Simulation summary

- KGeIO6 in P312, No. 149: r2SCAN magnetic moment 0.00 μ_B/atom
- Zn3AsI3 in Cmc21, No. 36: r2SCAN magnetic moment 0.00 μ_B/atom
- YGeBr2Cl3 in P21/m, No. 11: r2SCAN+D4 magnetic moment 0.00 μ_B/atom
- Sc3AgN in Pm-3m, No. 221: r2SCAN magnetic moment 0.23 μ_B/atom
- Ba2Nb4O7 in I4/mmm: r2SCAN+rVV10 magnetic moment 0.00 μ_B/atom
- CdTa(BF4)F6 in P21/c: r2SCAN magnetic moment 0.00 μ_B/atom
- B2SeS in P2/m, No. 10: r2SCAN+D4 magnetic moment 0.00 μ_B/atom
- MnCu5Be2 in P4/mmm, No. 123: r2SCAN magnetic moment 0.00 μ_B/atom
- SrRu2Ge2 in I4/mmm, No. 139: PBE magnetic moment 0.00 μ_B/atom
- Sr3Ca3IrPt2 in P-62m, No. 189: BEEF-vdW magnetic moment 0.00 μ_B/atom
- Cu4Zn2Sc2S7 in R3m, No. 160: PBEsol magnetic moment 0.00 μ_B/atom
- CsB4CN3 in P63/mmc, No. 194: r2SCAN magnetic moment 0.00 μ_B/atom
- Zn2GeO4 in Imma: r2SCAN magnetic moment 0.00 μ_B/atom
- BaY4In3Sn2 in P4/mmm, No. 123: PBE magnetic moment 0.00 μ_B/atom
- Ba2Ge2H in Pmmn, No. 59: r2SCAN+rVV10 magnetic moment 0.06 μ_B/atom
- PaAl4 in P4/mmm, No. 123: r2SCAN magnetic moment 0.00 μ_B/atom
- Rb3MoO4(OH) in C2: r2SCAN magnetic moment 0.00 μ_B/atom
- lanthanum dititanate in Cmc21, No. 36: r2SCAN magnetic moment 0.00 μ_B/atom
- calcite-type gallium borate: r2SCAN magnetic moment 0.00 μ_B/atom
- Tl2ZnF4 in I4/mmm, No. 139: r2SCAN magnetic moment 0.00 μ_B/atom
- PbNiMnO6 in P312, No. 149: r2SCAN+U magnetic moment 0.00 μ_B/atom
- CsRbIrGe in P3m1, No. 156: r2SCAN magnetic moment 0.00 μ_B/atom
- Pt8Si3 in I4/mcm: r2SCAN magnetic moment 0.00 μ_B/atom
- Ti2Pd2In in P4/mbm, No. 127: r2SCAN (remark: the magnetic order is undecided) magnetic moment 0.00 μ_B/atom
- ZrTaC2 in R-3m, No. 166: r2SCAN magnetic moment 0.00 μ_B/atom
- V5Sb4 in I4/m: r2SCAN magnetic moment 0.64 μ_B/atom
- As2TeSe2 in P21/c, No. 14: r2SCAN+rVV10 magnetic moment 0.00 μ_B/atom
- CaCrSi4O10 in P4/ncc: r2SCAN+U (remark: the magnetic order is undecided) magnetic moment 0.00 μ_B/atom
- rock-salt ThN in Fm-3m: r2SCAN+rVV10 magnetic moment 0.00 μ_B/atom
- OsZn4 in P-3m1, No. 164: PBEsol magnetic moment 0.00 μ_B/atom
- ThRu2As2 in I4/mmm, No. 139: r2SCAN magnetic moment 0.00 μ_B/atom
- Na2HgO2 in I4/mmm, No. 139: r2SCAN+rVV10 magnetic moment 0.00 μ_B/atom